DFT results

bixbyite diindium trioxide, In-site Mo, charge +1, spin 1, on the In site with 6 O at a mean 2.19 Å, about C2 symmetry, nucleus: In with 6 O at 2.17 to 2.27 Å, 3.38 Å from the atom with the most spin, mean of 2 alike by HSE06 (remark: the isotropic part lacks core polarization) => principal ¹¹⁵In hyperfine value (smallest in size) 102 MHz, principal ¹¹⁵In hyperfine value (middle in size) 102 MHz, principal ¹¹⁵In hyperfine value (largest in size) 107 MHz
indium monophosphide (InP), P vacancy next to In-site Sn, charge +1, spin 1/2, about Cs symmetry, nucleus: In with 4 P at 2.55 to 2.57 Å, 7.27 Å from the atom with the most spin, mean of 2 alike by HSE06 (remark: this charge is never the stable one; the isotropic part lacks core polarization) => principal ¹¹⁵In hyperfine value (smallest in size) 78.4 MHz, principal ¹¹⁵In hyperfine value (middle in size) 79.6 MHz, principal ¹¹⁵In hyperfine value (largest in size) 92.9 MHz